Calculated properties

Formula  Symmetry  System  Functional  Remark  Result
wurtz-kesterite Cu2ZnSiS4  -  +1% uniaxial strain along [100]  r2SCAN  -  energy relative to the unstrained cell 0.838 meV/atom; uniaxial stress, positive in tension 1.496 GPa
orthorhombic magnesium zinc oxide (MgZnO2)  Pmn21  +1.6% biaxial strain in the (001) plane  PBEsol  -  energy relative to the unstrained cell 2.236 meV/atom; mean in-plane stress, positive in tension 1.936 GPa
trigonal rubidium silver rhodium hydride (Rb2AgRhH6)  P-3m1  -4.5% biaxial strain in the (0001) plane, other dimensions held  r²SCAN+D3(BJ)-ATM  -  energy relative to the unstrained cell 11.26 meV/atom; mean in-plane stress, positive in tension -2.800 GPa
orthorhombic Ga5Al3Sb4As4  Amm2  +1.5% uniaxial strain along [100]  r2SCAN  -  energy relative to the unstrained cell 1.808 meV/atom; uniaxial stress, positive in tension 1.480 GPa
tetragonal strontium scandium oxide (Sr3Sc2O6)  I4/mmm  -1.2% biaxial strain in the (001) plane  PBEsol  -  energy relative to the unstrained cell 3.210 meV/atom; mean in-plane stress, positive in tension -2.947 GPa
trigonal Ga3PSb2  P3m1  +4.5% shear strain between [0001] and [11-20]  PET-OMat-S (machine-learned potential)  -  energy relative to the unstrained cell 4.430 meV/atom; shear stress 1.199 GPa
post-perovskite MgGeO3  Cmcm  -0.5% biaxial strain in the (100) plane  TPSS  -  energy relative to the unstrained cell 0.804 meV/atom; mean in-plane stress, positive in tension -2.263 GPa
monoclinic tantalum oxide (Ta2O5)  C2/m  +1% biaxial strain in the (100) plane  SevenNet-0 (machine-learned potential)  doubtful: it relaxed to a cell whose proportions differ from the given one's by over 8%  energy relative to the unstrained cell 1.358 meV/atom; mean in-plane stress, positive in tension 1.138 GPa
orthorhombic TiGeSi2O8  Immm  -1.6% biaxial strain in the (001) plane  r²SCAN+D3(BJ)  -  energy relative to the unstrained cell 12.17 meV/atom; mean in-plane stress, positive in tension -14.40 GPa
tetragonal titanium vanadium germanide (TiVGe)  I4/mmm  +1% uniaxial strain along [100]  MACE-MPA-0 (machine-learned potential)  -  energy relative to the unstrained cell 0.529 meV/atom; uniaxial stress, positive in tension 1.108 GPa
Ag2Ga2S3Te  C2  -0.75% biaxial strain in the (010) plane  r2SCAN  -  energy relative to the unstrained cell 0.536 meV/atom; mean in-plane stress, positive in tension -0.492 GPa
monoclinic Rb2PdAsP  P21/m  +2.4% biaxial strain in the (001) plane  PBEsol  -  energy relative to the unstrained cell 2.650 meV/atom; mean in-plane stress, positive in tension 0.579 GPa
Li2Ga2S3Se  C2  +6.75% shear strain between [001] and [010]  optB88-vdW  -  energy relative to the unstrained cell 7.171 meV/atom; shear stress 1.631 GPa
VMoF6  R-3  +1.5% uniaxial strain along [11-20]  MACE-MPA-0 (machine-learned potential)  -  energy relative to the unstrained cell 0.434 meV/atom; uniaxial stress, positive in tension 0.645 GPa
tetragonal HfTiN2S  I4mm  +1% biaxial strain in the (001) plane  LDA  -  energy relative to the unstrained cell 2.306 meV/atom; mean in-plane stress, positive in tension 2.104 GPa
tetragonal MgTl2SiSe4  I-42m  +2% biaxial strain in the (001) plane  PBEsol  -  energy relative to the unstrained cell 3.557 meV/atom; mean in-plane stress, positive in tension 1.074 GPa
ZnO  R3m  +4.5% uniaxial strain along [0001], other dimensions held  PET-OMat-S (machine-learned potential)  -  energy relative to the unstrained cell 15.66 meV/atom; uniaxial stress, positive in tension 8.920 GPa
trigonal CsRb2At3  P-3m1  -0.5% biaxial strain in the (0001) plane  PBEsol  -  energy relative to the unstrained cell 0.091 meV/atom; mean in-plane stress, positive in tension -0.050 GPa
CsAgMgTe2  I-4m2  +3% uniaxial strain along [100]  r2SCAN  -  energy relative to the unstrained cell 4.024 meV/atom; uniaxial stress, positive in tension 1.256 GPa
L12 Fe3Pt  -  +1.2% biaxial strain in the (110) plane  MEAM (force field)  -  energy relative to the unstrained cell 3.458 meV/atom; mean in-plane stress, positive in tension 3.635 GPa
wurtzite ZnTe  P63mc  +1.5% biaxial strain in the (10-10) plane, other dimensions held  r²SCAN+D3(BJ)  -  energy relative to the unstrained cell 4.705 meV/atom; mean in-plane stress, positive in tension 1.733 GPa
tetragonal cesium rubidium telluride (Cs3RbTe2)  P-4m2  +0.75% biaxial strain in the (001) plane  PBEsol  -  energy relative to the unstrained cell 0.379 meV/atom; mean in-plane stress, positive in tension 0.147 GPa
monoclinic gallium aluminum bismuth antimonide (Ga3Al2Bi3Sb2)  C2  +0.8% biaxial strain in the (001) plane  r2SCAN  -  energy relative to the unstrained cell 0.986 meV/atom; mean in-plane stress, positive in tension 0.660 GPa
CaC2-type BaO2  -  -3% uniaxial strain along [100]  GAM  -  energy relative to the unstrained cell 5.336 meV/atom; uniaxial stress, positive in tension -3.093 GPa
Sr2Li2CoO2S2  I4/mmm  -0.75% uniaxial strain along [001]  MACE-MPA-0 (machine-learned potential)  doubtful: it relaxed to a cell whose proportions differ from the given one's by over 8%  energy relative to the unstrained cell 0.256 meV/atom; uniaxial stress, positive in tension -0.671 GPa
rhombohedral yttrium scandium indium nitride (YSc2In2N5)  R-3m  -2.25% biaxial strain in the (0001) plane  PBEsol  -  energy relative to the unstrained cell 17.60 meV/atom; mean in-plane stress, positive in tension -10.29 GPa
tetragonal AgZnPO4  I-4  +1.6% biaxial strain in the (001) plane, other dimensions held  r2SCAN  -  energy relative to the unstrained cell 3.836 meV/atom; mean in-plane stress, positive in tension 2.624 GPa
Ga4SiO8  C2/m  +3% biaxial strain in the (001) plane  r2SCAN  -  energy relative to the unstrained cell 20.61 meV/atom; mean in-plane stress, positive in tension 10.29 GPa
monoclinic Ba4SiGeS4Se4  Pm  +0.75% uniaxial strain along [010]  PBEsol  -  energy relative to the unstrained cell 0.276 meV/atom; uniaxial stress, positive in tension 0.416 GPa
stannite Cu2HgGeS4  I-42m  +2.25% shear strain between [001] and [110]  r²SCAN+SOC  -  energy relative to the unstrained cell 1.233 meV/atom; shear stress 0.886 GPa
cubic cesium strontium cadmium chloride (Cs2SrCdCl6)  Fm-3m  -1.6% biaxial strain in the (110) plane  PET-OMAD-S (machine-learned potential)  -  energy relative to the unstrained cell 2.322 meV/atom; mean in-plane stress, positive in tension -0.755 GPa
Al3BP3As  Pmm2  -1.5% biaxial strain in the (001) plane  GFN1-xTB (tight binding)  -  energy relative to the unstrained cell 3.251 meV/atom; mean in-plane stress, positive in tension -1.880 GPa